Computed values

Crystal	Case	Functional	Remark	Result
an isolated pair of neutral Si and Se atoms	lowest electronic state found, spin-unrestricted	scalar-relativistic r2SCAN	-	N↑ − N↓ at 0.5 Å separation 2; N↑ − N↓ at 0.6 Å separation 2; N↑ − N↓ at 0.7 Å separation 0.00; N↑ − N↓ at 0.8 Å separation 0.00; N↑ − N↓ at 0.9 Å separation 0.00; N↑ − N↓ at 1 Å separation 0.00
gas-phase reaction CH3C(CH3)C(CH3)CH3 → dmbd + H2	dmbd: 2,3-dimethylbutadiene	r2SCAN-D4//PBE0-D3(BJ)	the same calculation in ωB97M-V missed its lab check on main-group barriers	single-step activation enthalpy at 298 K 231.7 kJ mol⁻¹